[r²SCAN] sodium tetrachlorogallate (#19), point defect K(Na), substituted fraction x = 1/4 (remark: doubtful: it includes the strain energy of another functional's geometry): energy of substitution = -0.54 eV
[r²SCAN] GaZnCu₂Y₄ (#166), point defect Sn(Ga), substituted fraction x = 1/4: unit-cell parameter a = 4.993 angstrom, lattice constant c = 24.67 angstrom, mean distance between the dopant and its 8 nearest neighbours = 3.155 angstrom, volumetric strain based on volume per atom = 1.331 %